With DFT-PBEsol, we obtain for V<sub>6</sub>CN<sub>5</sub> (P2/m, #10) (+2% biaxial strain in (001), no Poisson relaxation) a DOS near E<sub>F</sub> (about ±0.4 eV) of 0.814 states/eV per atom, an energy relative to the unstrained structure of 15.94 meV per atom and an average in-plane normal stress (+ tensile, − compressive) of 14.32 GPa.
Calculations on Zr2Sb2TeSe (P21/m) (at 3 GPa) with DFT-PBEsol yield a DOS near E<sub>F</sub> (about ±0.4 eV) of 0.489 states/eV per atom.
With DFT-PBE, we obtain for Si<sub>5</sub>GeP<sub>8</sub> (Pm, #6) (-1.5% (010) biaxial strain) a DOS near E<sub>F</sub> (about ±0.4 eV) of 0.121 states/eV per atom, an energy relative to the unstrained structure of 3.952 meV per atom and an average in-plane normal stress (+ tensile, − compressive) of -2.101 GPa.
Calculations on Ti<sub>3</sub>NbO<sub>8</sub> (C2/m, #12) (under uniaxial strain of -1.2% in the [100] direction) with DFT-PBE (remark: doubtful) yield a DOS near E<sub>F</sub> (about ±0.4 eV) of 0.358 states/eV per atom and a spin polarization ratio near the Fermi energy of 22.05 %.
Calculations on TaSi<sub>5</sub>C<sub>3</sub>Ge<sub>3</sub> (P3m1, #156) with DFT (LDA) yield a DOS near E<sub>F</sub> (about ±0.4 eV) of 0.274 states/eV per atom.
Calculations on VTi<sub>3</sub>O<sub>8</sub> (Immm, #71) (ε = +1% along [010], all other strain components zero) with DFT-PBE (remark: doubtful) yield a DOS near E<sub>F</sub> (about ±0.4 eV) of 0.282 states/eV per atom and a spin polarization ratio near the Fermi energy of 91.16 %.
With DFT (LDA), we obtain for Sb<sub>2</sub>I<sub>2</sub>F<sub>11</sub> (C2, #5) a DOS near E<sub>F</sub> (about ±0.4 eV) of 0.154 states/eV per atom.
Calculations on Pd8Ge3Si (Pmm2) (at 16 GPa) with WC yield a DOS near E<sub>F</sub> (about ±0.4 eV) of 0.418 states/eV per atom.
With DFT-PBEsol, we obtain for InCuPCl (P2/m, #10) (P = 3 GPa) a DOS near E<sub>F</sub> (about ±0.4 eV) of 0.281 states/eV per atom.
Calculations on Ti5Si3 (P63/mcm) with PBE+rVV10L yield a DOS near E<sub>F</sub> (about ±0.4 eV) of 0.691 states/eV per atom.
With DFT-PBE, we obtain for InAl5N5P (P3m1) a DOS near E<sub>F</sub> (about ±0.4 eV) of 0.102 states/eV per atom.
Calculations on Ta<sub>3</sub>HfO<sub>8</sub> (Immm, #71) (P = 3 GPa) with DFT-PBE yield a DOS near E<sub>F</sub> (about ±0.4 eV) of 0.422 states/eV per atom.